PBEsol on HSE06 geometries predicts that a pair made of Cu in an interstitial position and a C atom occupying an O lattice site (Cu_i–C_O) in α-quartz SiO2 (charge +1, spin 1, about C1 symmetry, nucleus: Cu with 1 C at 1.90 Å and 3 O at 2.05 to 2.11 Å, part of the defect, 1.9 Å from the atom with the most spin) (remark: transition-metal guests' couplings missed their lab check; the ground state is unsure; much of the isotropic part may be the PAW potential's error; the orbital term is left out, and may be large) has an isotropic ⁶³Cu hyperfine coupling a of 336 MHz.